When Li2WS4 (I-42m) is calculated with DFT (LDA) (remark: doubtful: it relaxed to a cell whose proportions differ from the given one's by over 8%), the G_Hill is 9.06 GPa, the Young's modulus E in the Hill approximation is 23.56 GPa, the second-order elastic constant C11 is 48.51 GPa, the second-order elastic constant C12 is 9.04 GPa, the second-order elastic constant C13 is 15.80 GPa and the second-order elastic constant C33 is 17.59 GPa.
We ran SevenNet-0 (machine-learned potential) on Ni4AuSn (C2/m) and found that its G_Hill is 32.17 GPa, its Young's modulus E in the Hill approximation is 90.33 GPa, its νH is 0.404, its longitudinal acoustic velocity (polycrystalline average) is 4.227 km s⁻¹, its transverse wave speed cT in a polycrystalline solid is 1.698 km s⁻¹ and its ΘD (elastic) is 239.6 K.
Experiment gives HgS (P3221) a C11 of 35 GPa (α (cinnabar)), a C12 of 7.02 GPa (α (cinnabar), single crystal, constant electric field) and a C13 of 8.66 GPa (cinnabar, single crystal). When α-HgS is calculated with vdW-DF3-opt1, the G_Hill is 14.33 GPa, the Young's modulus E in the Hill approximation is 36.11 GPa, the second-order elastic constant C11 is 40.94 GPa, the second-order elastic constant C12 is 10.68 GPa and the second-order elastic constant C13 is 18.66 GPa.
We ran EAM (force field) on Au4Cu3 (Immm) (remark: doubtful: it relaxed to a cell whose proportions differ from the given one's by over 8%) and found that its G_Hill is 34.56 GPa, its Young's modulus E in the Hill approximation is 95.74 GPa, its νH is 0.385, its longitudinal acoustic velocity (polycrystalline average) is 3.440 km s⁻¹, its transverse wave speed cT in a polycrystalline solid is 1.487 km s⁻¹ and its ΘD (elastic) is 203.5 K.
When ScTiMn2Cu8Ga4 (I4/mmm) is calculated with PET-OMat-S (machine-learned potential), the G_Hill is 38.40 GPa, the Young's modulus E in the Hill approximation is 103.9 GPa, the second-order elastic constant C11 is 137.0 GPa, the second-order elastic constant C12 is 107.1 GPa, the second-order elastic constant C13 is 110.0 GPa and the second-order elastic constant C33 is 127.2 GPa.
We ran PET-OMat-S (machine-learned potential) on Mo11Cr (Cmmm) and found that its G_Hill is 108.5 GPa, its Young's modulus E in the Hill approximation is 283.5 GPa, its νH is 0.306, its longitudinal acoustic velocity (polycrystalline average) is 6.260 km s⁻¹, its transverse wave speed cT in a polycrystalline solid is 3.309 km s⁻¹ and its ΘD (elastic) is 442.0 K.
We ran DFT (r2SCAN) on TiSn2O6 (P-31m) and found that its G_Hill is 114.7 GPa, its Young's modulus E in the Hill approximation is 291.7 GPa, its second-order elastic constant C11 is 383.4 GPa, its second-order elastic constant C12 is 168.7 GPa and its second-order elastic constant C13 is 146.2 GPa.
When Pt4Cu3Al (I4/mmm) is calculated with EAM (force field) (remark: doubtful: it relaxed to a cell whose proportions differ from the given one's by over 8%), the G_Hill is 54.74 GPa, the Young's modulus E in the Hill approximation is 150.0 GPa, the second-order elastic constant C11 is 248.9 GPa, the second-order elastic constant C12 is 173.4 GPa, the second-order elastic constant C13 is 171.6 GPa and the second-order elastic constant C33 is 214.9 GPa.
When CaFeNiSi2 (C2) is calculated with SevenNet-0 (machine-learned potential), the G_Hill is 42.34 GPa, the Young's modulus E in the Hill approximation is 111.9 GPa, the highest zone-center phonon frequency of the computed cell is 382.6 cm⁻¹, the total-energy difference E − E(ordered I-4m2) is 5.212 meV/atom, the νH is 0.321 and the longitudinal acoustic velocity (polycrystalline average) is 5.930 km s⁻¹.
When NbMo2CrN4 (P3m1) is calculated with MACE-MPA-0 (machine-learned potential), the G_Hill is 164.7 GPa, the Young's modulus E in the Hill approximation is 430.4 GPa, the second-order elastic constant C11 is 555.5 GPa, the second-order elastic constant C12 is 253.6 GPa, the second-order elastic constant C13 is 254.2 GPa and the second-order elastic constant C33 is 728.5 GPa.
We ran PET-MAD-S 1.6 (machine-learned potential) on SrAgIn (P-62m) and found that its G_Hill is 19.80 GPa, its Young's modulus E in the Hill approximation is 50.75 GPa, its second-order elastic constant C11 is 59.37 GPa, its second-order elastic constant C12 is 20.61 GPa, its second-order elastic constant C13 is 32.93 GPa and its second-order elastic constant C33 is 58.26 GPa.
When B2AsN (P-4m2) is calculated with DFT (PBEsol), the G_Hill is 165.5 GPa, the Young's modulus E in the Hill approximation is 394.8 GPa, the second-order elastic constant C11 is 429.7 GPa, the second-order elastic constant C12 is 93.66 GPa, the second-order elastic constant C13 is 114.2 GPa and the second-order elastic constant C33 is 425.3 GPa.
When Sc2In2Sb3F3 (C2) is calculated with PET-MAD-S 1.6+D3(BJ) (machine-learned potential), the G_Hill is 9.80 GPa, the Young's modulus E in the Hill approximation is 27.22 GPa, the νH is 0.388, the longitudinal acoustic velocity (polycrystalline average) is 3.295 km s⁻¹, the transverse wave speed cT in a polycrystalline solid is 1.407 km s⁻¹ and the ΘD (elastic) is 162.2 K.
When Fe4Rh5Zn (P4/mmm) is calculated with MACE-MPA-0 (machine-learned potential), the G_Hill is 65.05 GPa, the Young's modulus E in the Hill approximation is 175.2 GPa, the second-order elastic constant C11 is 238.7 GPa, the second-order elastic constant C12 is 164.6 GPa, the second-order elastic constant C13 is 172.2 GPa and the second-order elastic constant C33 is 220.6 GPa.
When Ta4AuC2As (P-6m2) is calculated with PET-MAD-S 1.6 (machine-learned potential), the G_Hill is 92.10 GPa, the Young's modulus E in the Hill approximation is 240.2 GPa, the second-order elastic constant C11 is 307.8 GPa, the second-order elastic constant C12 is 114.5 GPa, the second-order elastic constant C13 is 173.3 GPa and the second-order elastic constant C33 is 310.6 GPa.
When Nb4W2CoCu (R-3m) is calculated with SevenNet-0 (machine-learned potential), the G_Hill is 28.30 GPa, the Young's modulus E in the Hill approximation is 81.24 GPa, the second-order elastic constant C11 is 252.3 GPa, the second-order elastic constant C12 is 192.6 GPa, the second-order elastic constant C13 is 180.4 GPa and the second-order elastic constant C33 is 268.5 GPa.